Relaxed structures from a DFT study of an Al vacancy near the interface of pseudomorphic Al0.25Ga0.75N on GaN(0001)

They can include metastable forms and reference structures, such as a clean host or a free molecule. Learned potentials proposed many of the starting structures, and made any amorphous part.

A periodic cell (Al19Ga140N160, charge +4, net moment 1 μB), relaxed in r2SCAN:
319
Lattice="12.7344 0 0 0 11.0283 0 0 0 25.7721" pbc="T T T"
N 6.359 7.342 0.638
N 3.177 1.825 0.676
N 6.359 1.828 0.721
N 9.54 1.826 0.67
N 12.725 1.829 0.716
N 1.581 4.583 0.721
N 4.769 4.586 0.714
N 7.949 4.585 0.721
N 11.134 4.584 0.717
N 3.178 7.342 0.711
N 9.54 7.343 0.717
N 12.724 7.343 0.674
N 1.585 10.098 0.719
N 4.773 10.092 0.697
N 7.944 10.091 0.696
N 11.13 10.098 0.716
Ga 1.587 0.913 1.363
Ga 4.761 0.907 1.359
Ga 7.956 0.907 1.358
Ga 11.13 0.913 1.361
Ga 3.174 3.659 1.362
Ga 6.356 3.665 1.376
Ga 9.546 3.657 1.365
Ga 12.726 3.665 1.373
Ga 1.577 6.426 1.361
Ga 4.774 6.428 1.356
Ga 7.941 6.429 1.359
Ga 11.142 6.424 1.365
Ga 3.177 9.18 1.366
Ga 6.358 9.168 1.356
Ga 9.54 9.184 1.369
Ga 12.725 9.174 1.363
N 1.589 0.914 3.303
N 4.769 0.909 3.299
N 7.955 0.91 3.298
N 11.135 0.914 3.301
N 3.18 3.668 3.302
N 6.362 3.669 3.309
N 9.545 3.667 3.303
N 12.729 3.67 3.309
N 1.587 6.429 3.301
N 4.775 6.429 3.296
N 7.95 6.429 3.297
N 11.138 6.428 3.303
N 3.181 9.184 3.303
N 6.362 9.179 3.294
N 9.543 9.184 3.304
N 12.729 9.182 3.303
Ga 3.18 1.831 3.95
Ga 6.362 1.828 3.946
Ga 12.73 1.831 3.948
Ga 1.589 4.59 3.946
Ga 4.77 4.591 3.947
Ga 7.955 4.59 3.947
Ga 11.138 4.589 3.948
Ga 3.181 7.346 3.945
Ga 9.545 7.346 3.947
Ga 1.588 10.104 3.946
Ga 4.772 10.102 3.947
Ga 7.952 10.102 3.948
Ga 11.138 10.104 3.947
Ga 9.545 1.83 3.95
Ga 6.362 7.346 3.952
Ga 12.731 7.347 3.95
N 0 1.836 5.895
N 3.185 1.836 5.897
N 6.366 1.835 5.896
N 9.549 1.835 5.897
N 1.592 4.593 5.894
N 4.775 4.595 5.895
N 7.958 4.595 5.895
N 11.142 4.593 5.896
N 0 7.35 5.896
N 3.185 7.35 5.895
N 6.367 7.351 5.899
N 9.549 7.35 5.895
N 1.593 10.107 5.895
N 4.776 10.106 5.897
N 7.956 10.106 5.897
N 11.141 10.107 5.895
Ga 1.592 0.917 6.529
Ga 4.775 0.916 6.532
Ga 7.958 0.917 6.531
Ga 11.143 0.917 6.528
Ga 0.001 3.675 6.529
Ga 3.183 3.675 6.529
Ga 6.366 3.675 6.528
Ga 9.55 3.675 6.528
Ga 1.593 6.431 6.529
Ga 4.775 6.432 6.532
Ga 7.958 6.431 6.532
Ga 11.143 6.431 6.528
Ga 0.001 9.189 6.528
Ga 3.184 9.189 6.532
Ga 6.366 9.189 6.535
Ga 9.55 9.189 6.531
N 1.596 0.922 8.486
N 4.778 0.92 8.492
N 7.961 0.92 8.49
N 11.147 0.922 8.483
N 0.005 3.679 8.487
N 3.187 3.679 8.486
N 6.369 3.679 8.487
N 9.554 3.679 8.484
N 1.597 6.435 8.485
N 4.78 6.436 8.491
N 7.961 6.436 8.491
N 11.147 6.436 8.484
N 0.005 9.193 8.484
N 3.188 9.193 8.493
N 6.37 9.193 8.495
N 9.552 9.194 8.491
Ga 0.004 1.841 9.109
Ga 3.185 1.843 9.109
Ga 6.37 1.842 9.11
Ga 9.557 1.841 9.104
Ga 1.597 4.599 9.112
Ga 4.777 4.597 9.11
Ga 7.963 4.596 9.109
Ga 11.147 4.598 9.107
Ga 0.006 7.355 9.107
Ga 3.186 7.353 9.11
Ga 6.371 7.355 9.114
Ga 9.557 7.352 9.107
Ga 1.594 10.114 9.11
Ga 4.779 10.113 9.117
Ga 7.961 10.113 9.114
Ga 11.15 10.114 9.106
N 0.009 1.842 11.075
N 3.189 1.85 11.075
N 6.372 1.847 11.079
N 9.56 1.845 11.068
N 1.603 4.604 11.08
N 4.779 4.603 11.078
N 7.967 4.599 11.077
N 11.15 4.602 11.072
N 0.012 7.359 11.07
N 3.19 7.355 11.079
N 6.374 7.36 11.091
N 9.562 7.354 11.074
N 1.597 10.119 11.077
N 4.785 10.117 11.098
N 7.962 10.118 11.093
N 11.156 10.118 11.071
Ga 1.599 0.929 11.696
Ga 4.777 0.938 11.688
Ga 7.969 0.939 11.682
Ga 11.152 0.928 11.691
Ga 0.009 3.682 11.683
Ga 3.19 3.685 11.701
Ga 6.37 3.688 11.687
Ga 9.563 3.681 11.689
Ga 1.598 6.439 11.698
Ga 4.776 6.436 11.691
Ga 7.974 6.434 11.684
Ga 11.159 6.437 11.688
Ga 0.009 9.194 11.691
Ga 3.181 9.192 11.68
Ga 6.374 9.195 11.695
Ga 9.569 9.194 11.668
N 0.013 3.686 13.644
N 9.575 9.198 13.636
N 1.634 0.95 13.673
N 11.123 0.946 13.666
N 4.75 0.961 13.674
N 8 0.965 13.668
N 3.198 3.66 13.685
N 6.368 3.693 13.657
N 9.566 3.651 13.665
N 1.579 6.462 13.679
N 4.811 6.457 13.675
N 7.951 6.451 13.666
N 11.193 6.459 13.663
N 0.012 9.164 13.668
N 3.181 9.191 13.654
N 6.378 9.167 13.74
Al 9.573 1.856 14.247
Al 6.383 7.319 14.205
Al 0.015 7.362 14.25
Ga 9.578 7.357 14.242
Ga 4.742 10.146 14.208
Ga 8.015 10.148 14.198
Ga 0.009 1.851 14.261
Al 3.183 1.862 14.259
Ga 6.374 1.859 14.261
Ga 1.598 4.605 14.267
Ga 4.781 4.612 14.284
Ga 7.976 4.591 14.252
Ga 11.159 4.605 14.258
Ga 3.195 7.355 14.274
Ga 1.59 10.126 14.261
Ga 11.166 10.124 14.255
N 9.564 1.848 16.158
N 0.008 1.885 16.235
N 3.194 1.865 16.172
N 6.372 1.894 16.246
N 1.571 4.589 16.242
N 7.939 4.577 16.228
N 11.186 4.588 16.233
N 6.397 7.346 16.161
N 0.021 7.363 16.159
N 9.577 7.402 16.217
N 1.635 10.108 16.238
N 8.019 10.12 16.239
N 11.124 10.103 16.232
N 4.822 4.632 16.293
N 3.217 7.396 16.276
N 4.742 10.114 16.254
Ga 6.385 9.211 16.363
Ga 1.6 0.941 16.819
Ga 11.153 0.932 16.815
Ga 4.774 0.96 16.808
Ga 7.976 0.961 16.798
Al 0.009 3.685 16.821
Ga 3.19 3.701 16.831
Al 6.378 3.699 16.831
Ga 9.571 3.681 16.81
Ga 1.595 6.439 16.816
Ga 7.997 6.435 16.768
Ga 11.172 6.441 16.81
Ga 0.011 9.193 16.806
Al 3.175 9.2 16.813
Al 9.58 9.191 16.794
Ga 4.821 6.488 16.855
N 0.008 3.683 18.724
N 6.366 3.682 18.742
N 8.185 6.306 18.695
N 3.153 9.193 18.722
N 9.568 9.179 18.706
N 11.114 0.935 18.79
N 1.628 0.957 18.792
N 4.739 0.968 18.788
N 7.99 0.962 18.78
N 9.571 3.636 18.785
N 3.202 3.688 18.805
N 1.565 6.452 18.79
N 11.202 6.453 18.784
N 0.003 9.146 18.78
N 4.905 6.556 18.969
Al 3.15 1.896 19.402
Ga 6.365 1.853 19.424
Al 9.59 1.868 19.394
Ga 12.732 1.861 19.402
Ga 7.968 4.534 19.407
Ga 1.577 4.596 19.414
Ga 11.163 4.596 19.395
Al 0.002 7.353 19.396
Ga 9.612 7.365 19.405
Ga 1.53 10.143 19.407
Ga 11.194 10.12 19.401
Ga 4.801 4.553 19.472
Ga 3.068 7.406 19.46
Ga 4.444 10.289 19.503
Ga 8.283 10.28 19.485
N 5.755 7.467 19.6
N 5.935 7.404 20.86
N 3.166 1.824 21.283
N 9.536 1.81 21.277
N 9.541 7.384 21.348
N 12.717 7.352 21.282
N 7.977 10.064 21.327
N 11.089 10.074 21.348
N 6.358 1.865 21.364
N 12.719 1.865 21.355
N 4.783 4.521 21.394
N 7.909 4.548 21.354
N 1.541 4.566 21.364
N 11.161 4.566 21.354
N 3.116 7.389 21.375
N 1.604 10.086 21.353
N 4.703 10.101 21.353
Ga 6.334 9.224 21.905
Ga 1.575 0.917 21.989
Ga 7.951 0.944 22.006
Ga 11.136 0.907 21.986
Ga 4.746 0.961 22.013
Ga 3.134 3.634 22.007
Ga 9.579 3.617 21.991
Al 6.35 3.655 22.013
Al 12.721 3.658 21.983
Ga 4.631 6.338 21.989
Ga 1.528 6.411 22.005
Ga 11.185 6.412 21.991
Al 3.128 9.179 22.014
Al 9.56 9.17 22.003
Ga 12.718 9.174 21.992
Ga 8.197 6.269 22.061
N 6.353 9.11 23.828
N 1.614 0.928 23.926
N 4.729 0.924 23.932
N 7.98 0.917 23.925
N 11.096 0.926 23.922
N 3.167 3.62 23.937
N 9.537 3.619 23.923
N 6.357 3.656 23.877
N 12.72 3.665 23.862
N 1.54 6.439 23.934
N 4.799 6.439 23.889
N 7.914 6.435 23.907
N 11.163 6.442 23.924
N 12.72 9.139 23.926
N 3.166 9.179 23.87
N 9.538 9.177 23.861
Al 6.347 7.335 24.531
Ga 4.755 10.087 24.54
Ga 7.949 10.083 24.539
Al 3.165 1.823 24.571
Ga 6.355 1.823 24.57
Al 9.545 1.818 24.564
Ga 12.723 1.834 24.555
Ga 7.941 4.548 24.576
Ga 1.568 4.576 24.564
Ga 4.764 4.568 24.56
Ga 11.14 4.576 24.56
Ga 3.161 7.347 24.558
Al 12.723 7.345 24.569
Ga 9.561 7.36 24.573
Ga 1.576 10.103 24.563
Ga 11.133 10.102 24.559

A periodic cell (Al19Ga140N160, charge +4, net moment 1 μB), relaxed in r2SCAN:
319
Lattice="12.7344 0 0 0 11.0283 0 0 0 25.7721" pbc="T T T"
N 6.379 7.35 0.634
N 0.013 1.837 0.718
N 3.197 1.836 0.671
N 6.378 1.837 0.717
N 9.561 1.833 0.675
N 1.603 4.592 0.716
N 4.79 4.601 0.693
N 7.97 4.594 0.709
N 11.158 4.59 0.721
N 0.017 7.35 0.672
N 3.207 7.348 0.692
N 9.562 7.349 0.711
N 1.608 10.105 0.714
N 4.788 10.105 0.712
N 7.97 10.104 0.717
N 11.155 10.105 0.719
Ga 3.198 3.671 1.348
Ga 1.603 6.434 1.349
Ga 4.798 6.436 1.346
Ga 7.964 6.435 1.347
Ga 6.379 9.176 1.349
Ga 1.609 0.92 1.354
Ga 4.78 0.922 1.357
Ga 7.976 0.922 1.358
Ga 11.15 0.919 1.356
Ga 0.013 3.672 1.368
Ga 6.378 3.677 1.357
Ga 9.564 3.667 1.354
Ga 11.163 6.433 1.353
Ga 0.013 9.181 1.356
Ga 3.194 9.183 1.36
Ga 9.566 9.186 1.365
N 1.601 0.919 3.299
N 4.78 0.917 3.299
N 7.966 0.918 3.3
N 11.147 0.919 3.3
N 0.008 3.676 3.308
N 3.193 3.675 3.293
N 6.372 3.676 3.299
N 9.555 3.674 3.298
N 1.6 6.435 3.294
N 4.786 6.434 3.29
N 7.961 6.435 3.291
N 11.151 6.434 3.298
N 0.007 9.187 3.3
N 3.191 9.187 3.3
N 6.373 9.184 3.292
N 9.556 9.189 3.305
Ga 0.005 1.836 3.943
Ga 3.189 1.839 3.944
Ga 6.372 1.838 3.941
Ga 9.556 1.838 3.946
Ga 1.6 4.596 3.941
Ga 4.78 4.596 3.941
Ga 7.963 4.596 3.94
Ga 11.147 4.595 3.941
Ga 3.191 7.35 3.942
Ga 9.555 7.35 3.94
Ga 0.007 7.351 3.944
Ga 6.373 7.351 3.946
Ga 1.597 10.108 3.941
Ga 4.781 10.107 3.941
Ga 7.962 10.107 3.941
Ga 11.149 10.109 3.942
N 0.001 1.838 5.892
N 3.185 1.84 5.893
N 6.368 1.84 5.891
N 9.552 1.839 5.893
N 1.595 4.596 5.892
N 4.777 4.598 5.891
N 7.959 4.597 5.891
N 11.143 4.596 5.891
N 0.002 7.352 5.893
N 3.186 7.351 5.892
N 6.368 7.352 5.894
N 9.55 7.351 5.89
N 1.594 10.109 5.891
N 4.777 10.109 5.891
N 7.958 10.109 5.891
N 11.143 10.109 5.891
Ga 1.593 0.919 6.528
Ga 4.778 0.92 6.527
Ga 7.961 0.919 6.529
Ga 11.145 0.919 6.53
Ga 0.002 3.677 6.529
Ga 3.187 3.678 6.531
Ga 6.369 3.678 6.531
Ga 9.553 3.677 6.529
Ga 1.594 6.434 6.531
Ga 4.777 6.433 6.533
Ga 7.961 6.433 6.531
Ga 11.144 6.433 6.528
Ga 0.002 9.191 6.528
Ga 3.186 9.19 6.53
Ga 6.369 9.19 6.531
Ga 9.553 9.19 6.528
N 1.586 0.921 8.481
N 4.771 0.921 8.48
N 7.954 0.921 8.482
N 11.136 0.921 8.482
N 3.18 3.68 8.486
N 6.361 3.68 8.489
N 9.545 3.679 8.482
N 12.727 3.679 8.485
N 1.586 6.436 8.487
N 4.77 6.435 8.49
N 7.952 6.436 8.486
N 11.136 6.435 8.482
N 3.178 9.191 8.488
N 6.362 9.191 8.486
N 9.546 9.191 8.483
N 12.727 9.192 8.482
Ga 3.176 1.839 9.109
Ga 6.362 1.838 9.113
Ga 9.545 1.841 9.113
Ga 12.726 1.839 9.114
Ga 1.584 4.597 9.113
Ga 4.768 4.598 9.121
Ga 7.955 4.598 9.115
Ga 11.133 4.599 9.117
Ga 3.176 7.353 9.119
Ga 6.361 7.354 9.118
Ga 9.544 7.354 9.114
Ga 12.723 7.355 9.112
Ga 1.581 10.113 9.111
Ga 4.77 10.114 9.111
Ga 7.954 10.113 9.114
Ga 11.135 10.112 9.116
N 3.171 1.84 11.067
N 6.359 1.839 11.074
N 9.541 1.844 11.071
N 12.721 1.839 11.073
N 1.58 4.598 11.074
N 4.764 4.601 11.093
N 7.953 4.6 11.077
N 11.127 4.602 11.078
N 3.172 7.351 11.09
N 6.355 7.355 11.086
N 9.539 7.353 11.075
N 12.717 7.356 11.071
N 1.574 10.115 11.071
N 4.766 10.117 11.072
N 7.95 10.114 11.074
N 11.131 10.113 11.076
Ga 1.578 0.924 11.697
Ga 4.764 0.927 11.696
Ga 7.954 0.924 11.699
Ga 11.129 0.922 11.702
Ga 3.165 3.673 11.69
Ga 6.367 3.675 11.687
Ga 9.541 3.677 11.706
Ga 12.718 3.677 11.688
Ga 1.566 6.434 11.691
Ga 4.766 6.439 11.703
Ga 7.954 6.435 11.698
Ga 11.127 6.438 11.707
Ga 3.169 9.204 11.677
Ga 6.359 9.202 11.692
Ga 9.541 9.19 11.695
Ga 12.719 9.193 11.701
N 12.714 3.681 13.646
N 3.162 9.208 13.638
N 1.603 0.943 13.667
N 4.731 0.947 13.666
N 7.98 0.943 13.668
N 11.095 0.939 13.671
N 3.16 3.639 13.668
N 9.532 3.649 13.681
N 6.366 3.675 13.655
N 1.526 6.452 13.67
N 4.788 6.458 13.731
N 7.916 6.453 13.675
N 11.144 6.457 13.683
N 6.354 9.174 13.663
N 9.536 9.184 13.655
N 12.714 9.158 13.672
Ga 4.761 4.554 14.216
Ga 3.121 7.382 14.209
Al 6.384 7.386 14.219
Al 3.164 1.833 14.254
Ga 6.359 1.829 14.269
Al 9.539 1.843 14.261
Ga 12.714 1.842 14.267
Ga 1.565 4.594 14.262
Ga 7.951 4.605 14.283
Ga 11.126 4.6 14.274
Ga 9.527 7.354 14.292
Al 12.699 7.36 14.262
Ga 1.562 10.121 14.264
Ga 4.759 10.123 14.258
Ga 7.954 10.12 14.267
Ga 11.123 10.114 14.274
N 3.167 1.844 16.16
N 9.538 1.848 16.164
N 6.355 1.874 16.241
N 12.716 1.88 16.235
N 1.543 4.581 16.238
N 11.158 4.584 16.245
N 3.139 7.4 16.243
N 6.354 7.386 16.163
N 12.697 7.355 16.171
N 1.598 10.095 16.235
N 4.716 10.102 16.22
N 7.982 10.098 16.228
N 11.088 10.089 16.244
N 4.791 4.57 16.255
N 7.908 4.602 16.279
N 9.49 7.375 16.293
Ga 4.75 6.447 16.387
Ga 1.572 0.928 16.812
Ga 4.753 0.927 16.822
Ga 7.962 0.922 16.824
Ga 11.123 0.923 16.825
Ga 3.148 3.664 16.808
Al 6.367 3.665 16.818
Ga 9.546 3.672 16.824
Al 12.713 3.676 16.827
Ga 1.538 6.43 16.805
Ga 11.11 6.434 16.837
Al 3.163 9.218 16.803
Ga 6.347 9.226 16.837
Al 9.528 9.194 16.837
Ga 12.709 9.191 16.827
Ga 7.88 6.449 16.866
N 6.386 3.647 18.725
N 12.73 3.686 18.729
N 3.169 9.22 18.71
N 9.539 9.184 18.742
N 6.359 9.382 18.727
N 1.599 0.949 18.781
N 11.113 0.935 18.791
N 4.714 0.966 18.794
N 8.019 0.956 18.793
N 3.16 3.643 18.785
N 9.562 3.642 18.795
N 1.519 6.445 18.782
N 11.118 6.45 18.808
N 12.722 9.148 18.798
N 7.786 6.468 18.978
Al 3.144 1.808 19.397
Ga 6.384 1.762 19.397
Al 9.574 1.831 19.4
Ga 12.717 1.853 19.404
Ga 1.561 4.587 19.419
Ga 11.151 4.593 19.417
Al 12.665 7.359 19.4
Ga 4.768 10.122 19.388
Ga 7.969 10.113 19.387
Ga 11.131 10.115 19.407
Ga 1.541 10.154 19.402
Ga 4.792 4.231 19.497
Ga 7.979 4.464 19.46
Ga 9.559 7.404 19.469
Ga 2.856 7.556 19.483
N 6.565 6.733 19.611
N 6.534 6.931 20.869
N 3.179 1.836 21.282
N 9.582 1.824 21.288
N 0.031 7.349 21.283
N 3.213 7.39 21.324
N 4.745 10.091 21.35
N 0.012 1.871 21.359
N 6.379 1.858 21.355
N 4.817 4.53 21.354
N 7.968 4.512 21.38
N 1.57 4.573 21.362
N 11.197 4.572 21.368
N 9.613 7.395 21.395
N 1.641 10.082 21.351
N 8.024 10.086 21.354
N 11.126 10.084 21.362
Ga 4.767 6.388 21.893
Ga 1.594 0.915 21.987
Ga 11.162 0.909 21.987
Ga 4.757 0.96 21.985
Ga 8.008 0.953 21.986
Ga 3.151 3.642 22.007
Al 6.406 3.64 22.009
Ga 9.613 3.63 22.003
Al 0.01 3.661 21.986
Ga 1.575 6.411 22
Ga 8.117 6.355 21.985
Ga 11.205 6.422 22.002
Ga 0.011 9.18 21.983
Al 3.194 9.21 21.994
Al 9.586 9.193 22.004
Ga 6.388 9.475 22.046
N 4.851 6.459 23.824
N 1.642 0.934 23.926
N 4.753 0.934 23.922
N 8.009 0.935 23.925
N 11.124 0.934 23.93
N 3.2 3.634 23.929
N 9.572 3.629 23.937
N 0.019 3.672 23.866
N 6.383 3.666 23.869
N 7.942 6.449 23.89
N 11.203 6.447 23.936
N 1.583 6.45 23.923
N 0.017 9.145 23.924
N 6.384 9.148 23.901
N 3.198 9.184 23.858
N 9.57 9.189 23.875
Ga 4.8 4.591 24.531
Al 6.391 7.343 24.521
Ga 3.209 7.354 24.529
Ga 0.014 1.839 24.552
Al 3.193 1.833 24.561
Ga 6.381 1.832 24.558
Al 9.573 1.832 24.564
Ga 1.598 4.587 24.557
Ga 7.976 4.579 24.551
Ga 11.17 4.586 24.559
Al 0.021 7.353 24.562
Ga 9.58 7.358 24.55
Ga 1.603 10.105 24.551
Ga 4.763 10.11 24.561
Ga 8.006 10.112 24.566
Ga 11.163 10.107 24.555

A periodic cell (Al19Ga140N160, net moment 1 μB), relaxed in r2SCAN:
319
Lattice="12.7344 0 0 0 11.0283 0 0 0 25.7721" pbc="T T T"
N 0.001 1.841 0.716
N 3.184 1.839 0.672
N 6.367 1.84 0.717
N 9.552 1.839 0.671
N 1.59 4.595 0.716
N 4.777 4.594 0.715
N 7.958 4.594 0.716
N 11.145 4.595 0.716
N 0.001 7.353 0.672
N 3.184 7.355 0.716
N 6.367 7.353 0.656
N 9.552 7.355 0.716
N 1.593 10.109 0.718
N 4.773 10.11 0.716
N 7.962 10.11 0.716
N 11.142 10.109 0.718
Ga 1.597 0.923 1.342
Ga 4.77 0.923 1.341
Ga 7.965 0.923 1.341
Ga 11.138 0.923 1.342
Ga 3.184 3.671 1.341
Ga 9.552 3.671 1.341
Ga 1.587 6.437 1.342
Ga 4.783 6.438 1.335
Ga 7.952 6.438 1.335
Ga 11.148 6.437 1.341
Ga 0 9.185 1.343
Ga 6.368 9.182 1.335
Ga 0 3.677 1.353
Ga 6.368 3.676 1.352
Ga 3.184 9.191 1.352
Ga 9.551 9.191 1.352
N 1.593 0.92 3.297
N 4.773 0.92 3.296
N 7.96 0.92 3.296
N 11.14 0.92 3.297
N 0 3.676 3.304
N 3.183 3.674 3.296
N 6.367 3.676 3.303
N 9.551 3.674 3.296
N 1.59 6.434 3.296
N 4.778 6.435 3.292
N 7.956 6.435 3.292
N 11.144 6.434 3.296
N 0 9.188 3.297
N 3.183 9.19 3.303
N 6.367 9.188 3.292
N 9.551 9.191 3.303
Ga 0 1.837 3.934
Ga 3.184 1.838 3.937
Ga 6.367 1.838 3.933
Ga 9.55 1.838 3.937
Ga 1.593 4.596 3.934
Ga 4.775 4.597 3.932
Ga 7.96 4.597 3.931
Ga 11.141 4.596 3.934
Ga 0 7.352 3.937
Ga 3.184 7.351 3.932
Ga 6.367 7.352 3.934
Ga 9.55 7.351 3.932
Ga 1.591 10.11 3.934
Ga 4.777 10.109 3.932
Ga 7.957 10.109 3.932
Ga 11.143 10.11 3.934
N -0.001 1.838 5.888
N 3.183 1.838 5.89
N 6.367 1.838 5.888
N 9.55 1.838 5.89
N 1.591 4.595 5.888
N 4.774 4.595 5.887
N 7.959 4.595 5.887
N 11.142 4.595 5.888
N -0.001 7.352 5.89
N 3.183 7.352 5.887
N 6.367 7.352 5.888
N 9.55 7.352 5.887
N 1.591 10.109 5.888
N 4.775 10.109 5.887
N 7.958 10.109 5.887
N 11.142 10.109 5.888
Ga 1.591 0.919 6.525
Ga 4.775 0.918 6.524
Ga 7.958 0.918 6.524
Ga 11.142 0.919 6.525
Ga -0.001 3.676 6.525
Ga 3.183 3.676 6.525
Ga 6.366 3.676 6.524
Ga 9.55 3.676 6.524
Ga 1.592 6.433 6.525
Ga 4.774 6.433 6.524
Ga 7.958 6.433 6.524
Ga 11.141 6.433 6.524
Ga -0.001 9.191 6.525
Ga 3.183 9.19 6.524
Ga 6.367 9.19 6.524
Ga 9.55 9.19 6.524
N 1.59 0.919 8.479
N 4.774 0.918 8.478
N 7.958 0.918 8.478
N 11.141 0.919 8.479
N 3.182 3.676 8.479
N 6.366 3.676 8.48
N 9.549 3.676 8.478
N 12.733 3.676 8.481
N 1.59 6.433 8.479
N 4.774 6.433 8.478
N 7.958 6.433 8.478
N 11.141 6.433 8.478
N 3.182 9.19 8.48
N 6.366 9.19 8.478
N 9.549 9.19 8.48
N 12.733 9.19 8.478
Ga 3.182 1.837 9.113
Ga 6.366 1.836 9.115
Ga 9.549 1.838 9.114
Ga 12.733 1.837 9.117
Ga 1.591 4.595 9.116
Ga 4.773 4.595 9.116
Ga 7.959 4.595 9.116
Ga 11.14 4.595 9.116
Ga 3.182 7.35 9.116
Ga 6.366 7.352 9.113
Ga 9.549 7.35 9.116
Ga 12.733 7.352 9.113
Ga 1.589 10.11 9.115
Ga 4.776 10.109 9.115
Ga 7.957 10.109 9.116
Ga 11.142 10.11 9.116
N 3.182 1.836 11.066
N 6.366 1.833 11.069
N 9.549 1.837 11.066
N 12.732 1.835 11.072
N 1.591 4.595 11.07
N 4.771 4.595 11.071
N 7.96 4.596 11.071
N 11.138 4.596 11.071
N 3.182 7.348 11.071
N 9.549 7.349 11.07
N 6.365 7.351 11.066
N 12.732 7.352 11.065
N 1.587 10.11 11.07
N 4.777 10.11 11.07
N 7.955 10.11 11.07
N 11.144 10.111 11.07
Ga 1.591 0.919 11.71
Ga 4.772 0.919 11.71
Ga 7.959 0.919 11.71
Ga 11.139 0.919 11.711
Ga 3.18 3.672 11.708
Ga 6.366 3.673 11.697
Ga 9.549 3.673 11.71
Ga 12.732 3.676 11.7
Ga 1.587 6.433 11.708
Ga 4.775 6.433 11.709
Ga 7.956 6.433 11.71
Ga 11.142 6.433 11.71
Ga 3.181 9.191 11.696
Ga 6.366 9.188 11.71
Ga 9.55 9.19 11.697
Ga 12.732 9.188 11.71
N 6.366 3.671 13.642
N 12.731 3.676 13.647
N 3.18 9.191 13.641
N 9.55 9.19 13.642
N 1.62 0.936 13.67
N 4.743 0.935 13.668
N 7.988 0.936 13.668
N 11.109 0.937 13.67
N 3.178 3.637 13.667
N 9.549 3.639 13.669
N 1.555 6.449 13.667
N 4.803 6.449 13.671
N 7.925 6.45 13.67
N 11.171 6.45 13.668
N 6.365 9.153 13.669
N 12.732 9.154 13.669
Al 3.181 1.835 14.273
Ga 6.366 1.835 14.288
Al 9.549 1.837 14.275
Ga 12.732 1.838 14.287
Ga 1.588 4.594 14.286
Ga 4.774 4.587 14.276
Ga 7.956 4.592 14.285
Ga 11.139 4.595 14.289
Ga 3.176 7.354 14.276
Al 6.366 7.351 14.269
Ga 9.549 7.354 14.284
Al 12.73 7.352 14.273
Ga 1.589 10.108 14.286
Ga 4.772 10.108 14.285
Ga 7.96 10.108 14.285
Ga 11.14 10.109 14.287
N 3.182 1.834 16.167
N 9.549 1.838 16.168
N 6.366 1.867 16.245
N 12.733 1.876 16.244
N 1.559 4.577 16.244
N 4.805 4.566 16.23
N 7.922 4.573 16.237
N 11.169 4.579 16.245
N 6.364 7.35 16.173
N 3.175 7.392 16.229
N 9.549 7.393 16.235
N 12.73 7.353 16.166
N 1.62 10.091 16.243
N 4.739 10.087 16.236
N 7.993 10.088 16.235
N 11.111 10.093 16.243
Ga 1.595 0.923 16.846
Ga 11.134 0.924 16.848
Ga 3.181 3.664 16.844
Al 6.366 3.67 16.841
Al 12.73 3.678 16.844
Ga 1.581 6.438 16.843
Ga 4.781 6.435 16.801
Al 3.181 9.191 16.84
Al 9.55 9.19 16.843
Ga 12.732 9.183 16.847
Ga 4.767 0.915 16.851
Ga 7.966 0.916 16.851
Ga 9.545 3.67 16.851
Ga 7.945 6.44 16.852
Ga 11.141 6.44 16.85
Ga 6.368 9.175 16.855
N 6.367 3.663 18.736
N 12.731 3.678 18.737
N 4.539 6.295 18.714
N 3.174 9.196 18.736
N 9.562 9.197 18.737
N 1.617 0.937 18.805
N 4.73 0.947 18.808
N 11.115 0.938 18.806
N 8.006 0.951 18.807
N 3.166 3.621 18.803
N 9.56 3.628 18.807
N 8.11 6.348 18.753
N 1.54 6.452 18.803
N 11.189 6.456 18.806
N 0 9.154 18.806
N 6.371 9.36 18.755
Al 3.172 1.829 19.413
Ga 6.371 1.827 19.41
Al 9.56 1.838 19.413
Ga 12.732 1.849 19.412
Ga 4.783 4.526 19.433
Ga 1.58 4.593 19.41
Ga 7.947 4.572 19.427
Ga 11.145 4.598 19.409
Ga 3.134 7.393 19.434
Ga 9.562 7.377 19.424
Al 12.728 7.359 19.413
Ga 1.589 10.112 19.413
Ga 4.754 10.106 19.427
Ga 7.986 10.108 19.423
Ga 11.142 10.11 19.413
N 3.179 1.838 21.302
N 9.557 1.838 21.303
N 0.002 7.356 21.302
N 0.001 1.878 21.371
N 6.368 1.875 21.371
N 1.558 4.578 21.369
N 4.806 4.563 21.375
N 7.929 4.564 21.377
N 11.177 4.579 21.37
N 3.174 7.396 21.375
N 9.564 7.396 21.376
N 1.624 10.091 21.372
N 4.734 10.098 21.378
N 8.004 10.1 21.376
N 11.113 10.092 21.373
N 6.371 7.354 21.505
Ga 1.595 0.923 21.978
Ga 4.767 0.929 21.978
Ga 7.971 0.929 21.978
Ga 11.139 0.923 21.978
Al -0.001 3.677 21.975
Ga 3.175 3.663 21.98
Al 6.371 3.672 21.984
Ga 9.558 3.665 21.978
Ga 1.578 6.436 21.981
Ga 4.76 6.424 21.959
Ga 7.98 6.425 21.958
Ga 11.155 6.438 21.978
Ga 0 9.185 21.979
Al 3.182 9.196 21.986
Ga 6.371 9.213 21.958
Al 9.555 9.193 21.983
N 1.626 0.94 23.934
N 4.739 0.943 23.934
N 7.996 0.943 23.934
N 11.11 0.94 23.934
N 3.181 3.635 23.934
N 9.555 3.635 23.933
N 0.001 3.677 23.868
N 6.367 3.676 23.873
N 4.802 6.449 23.929
N 7.936 6.448 23.933
N 1.556 6.454 23.934
N 11.181 6.454 23.934
N 0.001 9.151 23.935
N 3.183 9.192 23.875
N 6.368 9.163 23.933
N 9.553 9.192 23.874
Ga 0 1.844 24.537
Al 3.183 1.838 24.547
Ga 6.368 1.842 24.538
Al 9.553 1.839 24.546
Ga 1.587 4.593 24.537
Ga 4.779 4.591 24.536
Ga 7.959 4.591 24.535
Ga 11.148 4.594 24.536
Al 0.001 7.354 24.547
Ga 3.182 7.357 24.537
Al 6.37 7.354 24.52
Ga 9.555 7.357 24.536
Ga 1.595 10.109 24.539
Ga 4.772 10.111 24.536
Ga 7.965 10.111 24.536
Ga 11.141 10.108 24.538
